1. an isolated pair of neutral Be and Sn atoms, lowest electronic state found, spin-unrestricted: scalar-relativistic r²SCAN spin-squared expectation value ⟨S²⟩ at 1.5 Å 2.04, spin-squared expectation value ⟨S²⟩ at 1.6 Å 2.04, spin-squared expectation value ⟨S²⟩ at 1.8 Å 2.06, spin-squared expectation value ⟨S²⟩ at 2 Å 2.08, spin-squared expectation value ⟨S²⟩ at 2.2 Å 2.12
2. free pair of neutral calcium and iron atoms, lowest electronic state found, unrestricted calculation: scalar-relativistic r²SCAN spin-squared expectation value ⟨S²⟩ at 1.1 Å 0.00, spin-squared expectation value ⟨S²⟩ at 1.2 Å 0.00, spin-squared expectation value ⟨S²⟩ at 1.3 Å 0.00, spin-squared expectation value ⟨S²⟩ at 1.4 Å 2.01, spin-squared expectation value ⟨S²⟩ at 1.5 Å 2.03, spin-squared expectation value ⟨S²⟩ at 1.6 Å 2.05
3. free pair of neutral calcium and ruthenium atoms, lowest electronic state found, unrestricted calculation: scalar-relativistic r²SCAN spin-squared expectation value ⟨S²⟩ at 0.25 Å 2.06, spin-squared expectation value ⟨S²⟩ at 0.3 Å 2.01, spin-squared expectation value ⟨S²⟩ at 0.35 Å 6.01, spin-squared expectation value ⟨S²⟩ at 0.4 Å 2.01, spin-squared expectation value ⟨S²⟩ at 0.45 Å 0.00, spin-squared expectation value ⟨S²⟩ at 0.5 Å 0.00
4. an isolated pair of neutral V and Co atoms, lowest electronic state found, spin-unrestricted: scalar-relativistic r²SCAN spin-squared expectation value ⟨S²⟩ at 1.1 Å 2.01, spin-squared expectation value ⟨S²⟩ at 1.2 Å 2.01, spin-squared expectation value ⟨S²⟩ at 1.3 Å 2.03, spin-squared expectation value ⟨S²⟩ at 1.4 Å 2.06, spin-squared expectation value ⟨S²⟩ at 1.5 Å 2.12, spin-squared expectation value ⟨S²⟩ at 1.6 Å 2.20
5. free pair of neutral manganese and rubidium atoms, lowest electronic state found, unrestricted calculation: scalar-relativistic r²SCAN spin-squared expectation value ⟨S²⟩ at 1.2 Å 2.01, spin-squared expectation value ⟨S²⟩ at 1.3 Å 2.01, spin-squared expectation value ⟨S²⟩ at 1.4 Å 1.00, spin-squared expectation value ⟨S²⟩ at 1.5 Å 2.10, spin-squared expectation value ⟨S²⟩ at 1.6 Å 2.19, spin-squared expectation value ⟨S²⟩ at 1.8 Å 6.10
6. free pair of neutral lithium and germanium atoms, lowest electronic state found, unrestricted calculation: scalar-relativistic r²SCAN spin-squared expectation value ⟨S²⟩ at 1.3 Å 0.76, spin-squared expectation value ⟨S²⟩ at 1.4 Å 0.76, spin-squared expectation value ⟨S²⟩ at 1.5 Å 3.75, spin-squared expectation value ⟨S²⟩ at 1.6 Å 3.75, spin-squared expectation value ⟨S²⟩ at 1.8 Å 3.75, spin-squared expectation value ⟨S²⟩ at 2 Å 3.75
7. free pair of neutral magnesium and silicon atoms, lowest electronic state found, unrestricted calculation: scalar-relativistic r²SCAN spin-squared expectation value ⟨S²⟩ at 0.8 Å 2.02, spin-squared expectation value ⟨S²⟩ at 0.9 Å 2.01, spin-squared expectation value ⟨S²⟩ at 1 Å 2.01, spin-squared expectation value ⟨S²⟩ at 1.1 Å 2.01, spin-squared expectation value ⟨S²⟩ at 1.2 Å 2.01, spin-squared expectation value ⟨S²⟩ at 1.3 Å 2.01
8. free pair of neutral hydrogen and arsenic atoms, lowest electronic state found, unrestricted calculation: scalar-relativistic r²SCAN spin-squared expectation value ⟨S²⟩ at 0.6 Å 2.01, spin-squared expectation value ⟨S²⟩ at 0.7 Å 2.01, spin-squared expectation value ⟨S²⟩ at 0.8 Å 2.01, spin-squared expectation value ⟨S²⟩ at 0.9 Å 2.01, spin-squared expectation value ⟨S²⟩ at 1 Å 2.01, spin-squared expectation value ⟨S²⟩ at 1.1 Å 2.01
9. free pair of neutral rubidium and mercury atoms, lowest electronic state found, unrestricted calculation: scalar-relativistic r²SCAN spin-squared expectation value ⟨S²⟩ at 0.8 Å 0.77, spin-squared expectation value ⟨S²⟩ at 0.9 Å 0.76, spin-squared expectation value ⟨S²⟩ at 1 Å 0.76, spin-squared expectation value ⟨S²⟩ at 1.1 Å 0.76, spin-squared expectation value ⟨S²⟩ at 1.2 Å 0.76, spin-squared expectation value ⟨S²⟩ at 1.3 Å 0.76
10. free pair of neutral zirconium and lanthanum atoms, lowest electronic state found, unrestricted calculation: scalar-relativistic r²SCAN spin-squared expectation value ⟨S²⟩ at 0.35 Å 0.75, spin-squared expectation value ⟨S²⟩ at 0.4 Å 0.75, spin-squared expectation value ⟨S²⟩ at 0.45 Å 3.76, spin-squared expectation value ⟨S²⟩ at 0.5 Å 3.76, spin-squared expectation value ⟨S²⟩ at 0.6 Å 0.75, spin-squared expectation value ⟨S²⟩ at 0.7 Å 3.77
11. free pair of neutral arsenic and barium atoms, lowest electronic state found, unrestricted calculation: scalar-relativistic r²SCAN spin-squared expectation value ⟨S²⟩ at 0.7 Å 8.76, spin-squared expectation value ⟨S²⟩ at 0.8 Å 0.75, spin-squared expectation value ⟨S²⟩ at 0.9 Å 0.75, spin-squared expectation value ⟨S²⟩ at 1 Å 0.75, spin-squared expectation value ⟨S²⟩ at 1.1 Å 0.75, spin-squared expectation value ⟨S²⟩ at 1.2 Å 0.75
12. an isolated pair of neutral Ca and Sb atoms, lowest electronic state found, spin-unrestricted: scalar-relativistic r²SCAN spin-squared expectation value ⟨S²⟩ at 0.6 Å 3.76, spin-squared expectation value ⟨S²⟩ at 0.7 Å 3.76, spin-squared expectation value ⟨S²⟩ at 0.8 Å 3.76, spin-squared expectation value ⟨S²⟩ at 0.9 Å 3.76, spin-squared expectation value ⟨S²⟩ at 1 Å 0.75, spin-squared expectation value ⟨S²⟩ at 1.1 Å 0.75
13. free pair of neutral lithium and bromine atoms, lowest electronic state found, unrestricted calculation: scalar-relativistic r²SCAN spin-squared expectation value ⟨S²⟩ at 0.8 Å 0.00, spin-squared expectation value ⟨S²⟩ at 0.9 Å 0.00, spin-squared expectation value ⟨S²⟩ at 1 Å 0.00, spin-squared expectation value ⟨S²⟩ at 1.1 Å 0.00, spin-squared expectation value ⟨S²⟩ at 1.2 Å 0.00, spin-squared expectation value ⟨S²⟩ at 1.3 Å 0.00
14. an isolated pair of neutral Ga and Kr atoms, lowest electronic state found, spin-unrestricted: scalar-relativistic r²SCAN spin-squared expectation value ⟨S²⟩ at 1.2 Å 0.76, spin-squared expectation value ⟨S²⟩ at 1.3 Å 0.76, spin-squared expectation value ⟨S²⟩ at 1.4 Å 0.76, spin-squared expectation value ⟨S²⟩ at 1.5 Å 0.76, spin-squared expectation value ⟨S²⟩ at 1.6 Å 0.76, spin-squared expectation value ⟨S²⟩ at 1.8 Å 0.76
15. free pair of neutral carbon and rubidium atoms, lowest electronic state found, unrestricted calculation: scalar-relativistic r²SCAN spin-squared expectation value ⟨S²⟩ at 0.4 Å 0.75, spin-squared expectation value ⟨S²⟩ at 0.45 Å 0.75, spin-squared expectation value ⟨S²⟩ at 0.5 Å 0.75, spin-squared expectation value ⟨S²⟩ at 0.6 Å 0.75, spin-squared expectation value ⟨S²⟩ at 0.7 Å 0.76, spin-squared expectation value ⟨S²⟩ at 0.8 Å 0.75
16. free pair of neutral vanadium and indium atoms, lowest electronic state found, unrestricted calculation: scalar-relativistic r²SCAN spin-squared expectation value ⟨S²⟩ at 0.25 Å 2.01, spin-squared expectation value ⟨S²⟩ at 0.3 Å 2.01, spin-squared expectation value ⟨S²⟩ at 0.35 Å 2.01, spin-squared expectation value ⟨S²⟩ at 0.4 Å 2.01, spin-squared expectation value ⟨S²⟩ at 0.45 Å 2.01, spin-squared expectation value ⟨S²⟩ at 0.5 Å 6.00